DFT results

r2SCAN+rVV10 predicts that a 6-atom Pt cluster on bare monoclinic HfO2(-111) (remark: this method missed its lab check; reactions weren't searched for, so a lower one may exist) has a relative energy of the surface-bond-cleaving geometry versus the lowest-lying intact geometry of -0.45 eV. r2SCAN + SOC gives L12 NbRu3 [Pm-3m] (remark: not checked against measurements) a ballistic-limit conductance per cross-sectional area, current crossing the (001) plane of 1.51 ×10¹⁵ S/m², a ballistic-limit conductance per cross-sectional area, current crossing the (110) plane of 1.51 ×10¹⁵ S/m², a ballistic-limit conductance per cross-sectional area, current crossing the (111) plane of 1.53 ×10¹⁵ S/m² and an orientation-averaged ballistic conductance per unit area of 1.53 ×10¹⁵ S/m². r2SCAN meta-GGA gives P in place of Co at the CoSi(001) (B20) / TiN(111) (Ti-terminated) coincidence interface (one solute atom per 1.15 nm², matched at 6:15 surface cells, rotated by 0°, TiN strained by 1.5% and -2.4%) (remark: not checked against measurements; an idealized interface, with no sites tried inside the TiN; the host has moments that may be an artifact; the interface was relaxed in a higher electronic state; the solute relaxes over 1 Å off that site) an E<sub>seg</sub> at the most stable segregation site, relative to a substitutional site in bulk CoSi (negative if bound) of -3.39 eV. ωB97X-D3(BJ) predicts that gaseous IF5⁻ (doublet, anion of: iodine pentafluoride) has a zero-point vibrational energy (ZPVE) of 0.206 eV, a lowest harmonic frequency of 28 cm^-1 and a largest harmonic wavenumber of 554 cm^-1. ωB97M-V//ωB97X-D3(BJ) predicts that gas-phase RuBr(CO)<sub>2</sub> fragmentation yielding RuBr(CO) and CO (remark: not checked against measurements; a ground state's spin is unsure) has a bond dissociation energy (BDE) at 0 K of 1.97 eV. PBE0-D3(BJ) on r2SCAN+rVV10 geometries predicts that the reaction Ti-O + H2O → Ti-OH + H-O of one molecule with one Ti-O bond in amorphous SrTiO3 (at one 1.8 Å bond picked for a low transition state, with the attacked Ti bonded to 5 O, and the leaving O to 1 Ti and 3 Sr at angles of 94°, 105° and 156° to the bond) (remark: a learned potential made the glass) has a calculated supercell bandgap at the Γ point prior to insertion of the molecule of 5.25 eV. r2SCAN+rVV10 gives MoCl5 adsorbed on a full inhibitor layer of hexanethiol (bound by HexSH → C6H13* + S* + ½ H2; 2.6 per nm²) on bare Mo(110) surface (1.54 nm² cell) (remark: the adsorbed precursor is ionized, so this holds only at about one per cell) a d<sub>min</sub>(Cl_molecule–H_inhibitor) of 2.38 Å, a height of the precursor's Mo relative to the undisturbed layer's topmost non-H atom of -0.8 Å and a net Bader charge of the adsorbed molecule of -0.85 e. DFT-LDA predicts that polar orthorhombic (Pca21) Hf0.5Zr0.5O2 with Ge on 6.25% of the cation sites (stress-free, one quasi-random Hf15Zr15Ge2O64 cell) (remark: not checked against measurements) has a cell length a of 5.214 Å, a b of 4.977 Å and a lattice constant c of 5.004 Å. transition-state theory on ωB97M-V//r2SCAN+rVV10 gives the reaction C6H5S* + H2O → PhSH + OH* at a full inhibitor layer of benzenethiol (bound by PhSH + NH2* → C6H5S* + NH3; 3.4 per nm²) on non-crystalline Si<sub>3</sub>N<sub>4</sub> with 4.3 surface NH<sub>2</sub> and 4.3 surface NH per square nanometer (1.16 nm² cell, gas at 10 Pa) (remark: r2SCAN+rVV10 missed its lab check on layers' densities and losses; its edge-sharing tetrahedra may be unusually reactive; one patch of a glass that a learned potential made; the slab has a lower form) an Arrhenius parameter E<sub>a</sub> for the rate constant from the adsorbed state at 250 °C of 1.17 eV, a decadic logarithm of the rate coefficient in s⁻¹ for reaction out of the adsorbed state at 250 °C of 1.1, a log10 of the backward rate constant (s⁻¹) at 250 °C of -4.3, an E<sub>a</sub> for desorption of the gaseous product (Arrhenius, 250 °C) of 0.59 eV, a log10 k in s⁻¹ for the product desorption step at 250 °C of 11.3 and a lg of the reactive collision probability at the surface at 250 °C of -13.6. RPBE//r2SCAN+rVV10 gives the ligand transfer F* + SiCl4 → Cl* + SiFCl3, which hands Cl to the added Al atom (originally bonded to 5 F) on α-AlF<sub>3</sub>(01-12) with one extra AlF<sub>3</sub> formula unit (1.92 nm² cell) (remark: r2SCAN+rVV10 missed its lab check on barriers; a higher saddle may lie on the way; the barrier may be largely the molecule's release from another site) a forward activation barrier starting from the adsorbed reactant of 1.33 eV, a transition state energy with respect to the separated reactants of 1.78 eV and an activation energy of the reverse reaction, measured from the adsorbed products of 1.44 eV. a collision-limit estimate on ωB97M-V//PBE0-D3(BJ) gives the gas-phase reaction LaCp2(SiH3) → LaCp2 + SiH3 (remark: not checked against measurements) a log10 of the upper limit to the high-pressure-limit rate constant (s⁻¹) at 200 °C of -12.0, a log10 of the upper limit to the high-pressure-limit rate constant (s⁻¹) at 300 °C of -6.9 and a log10 of the upper limit to the high-pressure-limit rate constant (s⁻¹) at 400 °C of -3.4. rev-vdW-DF2 gives WCl<sub>5</sub> on clean TiN(100) (coverage 0.86 per nm², intact) (remark: the same calculation in r2SCAN+rVV10 missed its lab check) an electronic adsorption energy ΔE<sub>ads</sub>, exothermic negative of -5.18 eV. harmonic transition-state theory on r2SCAN+rVV10//rev-vdW-DF2 predicts that *CCN → *C2 + *N on Al<sub>3</sub>Ti(110) (Al-terminated) (remark: the same calculation in rev-vdW-DF2 missed its lab check on barriers) has a log10 of the forward rate coefficient in s⁻¹ at 200 °C of -5.2, a log10 of the forward rate coefficient in s⁻¹ at 300 °C of -2.0, a log10 of the forward rate coefficient in s⁻¹ at 400 °C of 0.3 and a 300 °C reverse rate constant per site at unit coverages, log10(k/s⁻¹) of 0.2. r2SCAN+rVV10 gives the reaction Al* + 3 F* + 3 HNMe2(g) → Al vacancy + Al(NMe2)3(g) + 3 HF(g) at a top Al atom (originally bonded to 2 O and 2 F) on a-Al<sub>2</sub>O<sub>3</sub> with an areal fluorine density of 7.2×10¹⁴ cm⁻² (1.11 nm² cell) (remark: this method missed its lab check on which materials etch; one patch of a glass that a learned potential made; the surface is metastable, as it has a lower form) a ΔE<sub>rxn</sub> per atom removed (overall reaction) of 6.50 eV. harmonic transition-state theory on rev-vdW-DF2 gives the elementary step SiF<sub>2</sub>* → SiF* + F* on the Ru/Si-terminated (110) surface of RuSi in the CsCl structure type (remark: this method missed its lab check on barriers; no saddle, and the path may rise further) a log10 of the forward rate coefficient in s⁻¹ at 200 °C of 3.5, a log10 of the forward rate coefficient in s⁻¹ at 300 °C of 5.1, a log10 of the forward rate coefficient in s⁻¹ at 400 °C of 6.2, a 300 °C reverse rate constant per site at unit coverages, log10(k/s⁻¹) of 11.7 and a log10 of the reaction probability per incident gas molecule at 300 °C of 0.0. transition-state theory with Eckart tunneling on PBE0-D3(BJ)//ωB97X-D3(BJ) predicts that the gas-phase reaction between AlF<sub>3</sub> and SiCl<sub>3</sub> yielding AlF<sub>2</sub> and SiCl<sub>3</sub>F by abstraction (remark: a lower saddle may exist) has a log10(k<sub>∞</sub>/cm³ molecule⁻¹ s⁻¹) at 100 °C of -16.4, a log10(k<sub>∞</sub>/cm³ molecule⁻¹ s⁻¹) at 200 °C of -16.0, a log10(k<sub>∞</sub>/cm³ molecule⁻¹ s⁻¹) at 300 °C of -15.7 and a log10(k<sub>∞</sub>/cm³ molecule⁻¹ s⁻¹) at 400 °C of -15.5. PBEsol (partly with r2SCAN force constants) + T-matrix and Boltzmann transport gives a Zr<sub>Ga</sub> center in zinc-blende GaAs (charge +1, no free-carrier scattering, 1e20 defects/cm³) (remark: the same calculation in r2SCAN missed its lab check on dopants that give free carriers; the defect's scattering is probably a little low; from a small supercell, whose images affect the defect strongly) an average phonon-defect scattering rate at 0.5 THz of 0.16 ns⁻¹, an average phonon-defect scattering rate at 1 THz of 4.0 ns⁻¹, an average phonon-defect scattering rate at 1.5 THz of 68 ns⁻¹, an average phonon-defect scattering rate at 2 THz of 97 ns⁻¹, an average phonon-defect scattering rate at 3 THz of 45 ns⁻¹ and an average phonon-defect scattering rate at 4 THz of 10 ns⁻¹. r2SCAN+rVV10 gives the originally adsorbate-free (111) facet of bixbyite In<sub>2</sub>O<sub>3</sub> after an uptake of 5.1 HF per nm² (1.78 nm² cell) (remark: a rebuilt layer, which a real surface needn't reach) a vacuum-referenced VBM of the slab's upper half of -7.03 eV and an E<sub>LUMO</sub> − E<sub>vac</sub> for the upper half of the slab of -5.08 eV. DFT-LDA gives Ce-doped t-Hf<sub>0.5</sub>Zr<sub>0.5</sub>O<sub>2</sub> (P42/nmc, 37.5% Ce on cation sites) (stress-free, one quasi-random Ce12Hf10Zr10O64 cell) (remark: not checked against measurements; the tetragonal cell is distorted, and is tetragonal only on average) a min(a<sub>pc</sub>, b<sub>pc</sub>, c<sub>pc</sub>) of 5.157 Å, an intermediate pseudocubic lattice parameter of 5.173 Å and a longest cell edge in the pseudocubic setting of 5.176 Å. HSE06 hybrid DFT gives Sb on Si's site next to interstitial F in diamond cubic Si [Fd-3m] (in its lowest form at each charge) a hydrostatic strain-induced shift in formation energy for charge state q = 0 at ΔV/V = -1.5% of 176 meV, a hydrostatic strain-induced shift in formation energy for charge state q = 0 at ΔV/V = +1.5% of -170 meV, a formation energy shift for q = 0 under -2% in-plane biaxial strain on (001), energetically preferred orientation of 297 meV, a formation energy shift for q = 0 under +2% in-plane biaxial strain on (001), energetically preferred orientation of -283 meV, a formation energy at -1% strain under [110] uniaxial stress relative to the unstrained crystal, charge state 0, energetically most favourable orientation of 66 meV and a formation energy at +1% strain under [110] uniaxial stress relative to the unstrained crystal, charge state 0, energetically most favourable orientation of -70 meV. HSE06 hybrid DFT predicts that interstitial C in β-Ga2O3 [C2/m] (in its lowest form at each charge) (remark: not checked against measurements) has a thermodynamic transition level ε(+4/+2) relative to the valence band maximum at a hydrostatic volumetric strain of -1.5% of 2.263 eV, a thermodynamic transition level ε(+4/+2) relative to the valence band maximum at a hydrostatic volumetric strain of +1.5% of 2.318 eV, a (+4/+2) charge transition level above the VBM at -2% biaxial strain in the (001) plane of 2.162 eV, a (+4/+2) charge transition level above the VBM at +2% biaxial strain in the (001) plane of 2.335 eV, a thermodynamic transition level ε(+4/+2) relative to the valence band maximum, uniaxial stress along [100] giving -1% strain of 2.287 eV and a thermodynamic transition level ε(+4/+2) relative to the valence band maximum, uniaxial stress along [100] giving +1% strain of 2.292 eV. LDA on rescaled PBEsol geometries gives the (3 -1 1) surface of Rh [Fm-3m] (unreconstructed, vicinal to (100)) (remark: not checked against measurements) a work function of 5.18 eV. scalar-relativistic PBE0 predicts that a two-atom system of uncharged Kr and Ta in free space (lowest electronic state found, relative to the separate atoms) (remark: not checked against measurements) has an interaction energy at a separation of 0.35 Å of 8954.5 eV, an interaction energy at a separation of 0.4 Å of 6118.6 eV, an interaction energy at a separation of 0.45 Å of 4316.5 eV, an interaction energy at a separation of 0.5 Å of 3097.3 eV, an interaction energy at a separation of 0.6 Å of 1621.9 eV and an interaction energy at a separation of 0.7 Å of 910.0 eV. LAK gives Sc<sub>2</sub>Pt [Pnma, no. 62] (r2SCAN structure, axes b < a < c) a ρλ along the a axis at constant λ of 37.1 ×10⁻¹⁶ Ω m², a ρλ along the b axis at constant λ of 18.2 ×10⁻¹⁶ Ω m², a (ρ₀λ)_c, constant mean free path of 18.9 ×10⁻¹⁶ Ω m² and a ρ×λ figure of merit (constant mean free path, from the isotropic average of the conductivity tensor) of 22.3 ×10⁻¹⁶ Ω m². r2SCAN+rVV10 predicts that an isolated slab with 6 metal-atom layers built from bulk P21/c ZrO<sub>2</sub> in the (010) orientation (with 1 H2O taken up on each face per 27 Å² cell) (remark: not checked against measurements; sensitive to the arrangement of H) has a mean bond distance from O to its 2 nearest-neighbor cations at the surface where the vacuum level is lower of 2.04 Å, a mean Bader charge on O atoms coordinated by 2 cations on the lower-vacuum-level face of -1.27 e, a mean bond distance from O to its 3 nearest-neighbor cations at the surface where the vacuum level is lower of 2.14 Å, a mean Bader charge on O atoms coordinated by 3 cations on the lower-vacuum-level face of -1.32 e, an avg. bond length of OH bound to 2 cations (lower-E<sub>vac</sub> face) of 2.17 Å and an atoms-in-molecules (AIM) charge averaged over OH species bonded to 2 cations on the face with the lower-lying vacuum level of -0.69 e. scalar-relativistic PBE0 predicts that an isolated pair of neutral F and Cr atoms (lowest electronic state found, relative to the separate atoms) (remark: not checked against measurements) has an interaction energy at a separation of 0.4 Å of 915.7 eV, an interaction energy at a separation of 0.45 Å of 652.6 eV, an interaction energy at a separation of 0.5 Å of 462.9 eV, an interaction energy at a separation of 0.6 Å of 241.2 eV, an interaction energy at a separation of 0.7 Å of 133.6 eV and an interaction energy at a separation of 0.8 Å of 78.67 eV. r2SCAN with semicore states predicts that an O atom (bonded to 2 In and 1 Ga at 1.85 to 2.23 Å) in amorphous In-Ga oxide (In:Ga = 1:1) (defect-free, quenched sample 3) (remark: such values missed their lab check; a learned potential made the glass) has a C_Q (e²qQ/h) of ¹⁷O of -4.38 MHz. RPBE ΔSCF on r2SCAN+rVV10 geometries predicts that a C atom (bonded to 2 H, C and S) of intact adsorbed EtSH on bare Ir(111) (coverage 0.98 per nm²) (remark: not checked against measurements) has a core-level C 1s binding-energy shift (relative to C bonded to 2 H, C and S in gaseous EtSH, after adding the adsorbate-free surface's work function) of -1.22 eV. HSE06 on r2SCAN geometries gives an In atom (with a share of the trapped electrons; neighbours O at 2.14, 2.32, 2.46 and 2.47 Å; nearest metal Zn at 3.04 Å; 2.65 Å from the defect) at interstitial H (charge -1; as a hydroxyl; nearest metals Zn at 2.3 Å, Zn at 2.5 Å, Zn at 2.6 Å, In at 2.7 Å and Ga at 3.3 Å) in am-InGaZnO<sub>4</sub> (remark: such values missed their lab check, which had only other elements; a learned potential made the glass; it may ionize in a larger cell; metals trap two of the electrons, and in HSE06 such forms are almost never as stable as charge +1) a ¹¹⁵In quadrupole coupling C_Q (eQV_zz/h) of -436 MHz and a η<sub>Q</sub> of 0.55. HSE06+D3(BJ)//r2SCAN+rVV10 predicts that Ni_2/h-BN monolayer (lowest form found, unreacted with the surface) (remark: the same calculation in r2SCAN+rVV10 missed its lab check; the program warned about an electronic state) has a cluster binding energy per atom vs. separated adatoms on the surface (positive = bound) of 0.97 eV, an energy required to detach a single atom from the cluster onto the bare surface as an isolated adatom of 1.93 eV and an average binding energy per atom of the supported cluster, free-atom reference (positive = bound) of 1.20 eV. RPBE//rev-vdW-DF2 predicts that N(CH<sub>3</sub>)<sub>2</sub> on Al-terminated theta-CuAl<sub>2</sub>(001) (1.46 nm² cell) (remark: not checked against measurements) has an adsorbate formation energy, averaged over all adsorbates at 0.7/nm², with respect to CH<sub>4</sub>(g), NH<sub>3</sub>(g) and H<sub>2</sub>(g) of 1.88 eV, an adsorbate formation energy, averaged over all adsorbates at 1.4/nm², with respect to CH<sub>4</sub>(g), NH<sub>3</sub>(g) and H<sub>2</sub>(g) of 1.88 eV, an adsorbate formation energy, averaged over all adsorbates at 2.1/nm², with respect to CH<sub>4</sub>(g), NH<sub>3</sub>(g) and H<sub>2</sub>(g) of 1.94 eV, an adsorbate formation energy, averaged over all adsorbates at 2.7/nm², with respect to CH<sub>4</sub>(g), NH<sub>3</sub>(g) and H<sub>2</sub>(g) of 1.97 eV, an adsorbate formation energy, averaged over all adsorbates at 3.4/nm², with respect to CH<sub>4</sub>(g), NH<sub>3</sub>(g) and H<sub>2</sub>(g) of 2.02 eV and an adsorbate formation energy, averaged over all adsorbates at 4.1/nm², with respect to CH<sub>4</sub>(g), NH<sub>3</sub>(g) and H<sub>2</sub>(g) of 2.09 eV. r2SCAN meta-GGA predicts that interstitial O in a heterostructure of monoclinic ZrO<sub>2</sub>(010) between TiN(001) electrodes (4.1 Å inside the electrode from interface 1, 9.2×10¹³ per cm²) (remark: one site in one model; the defect moves or rebonds away from this site; only metastable here) has a d<sub>min</sub> of the O atom (bond to Ti) of 2.16 Å and a Bader charge of the O atom of -1.44 e.